compound  symmetry  system  functional  remark  excitation energy of the lowest-lying bright excitonic state [eV]
CaO₆Sb₂Sn  R3  [11̄00], [0001] shear strain component = +2.25%  HSE06+BSE  doubtful: the k-points may have missed a band edge, or a crossing of bands  3.808
cubic zinc peroxide  -  (110) biaxial strain, ε = +0.5%  G0W0+BSE  doubtful: the k-points may have missed a band edge, or a crossing of bands  4.524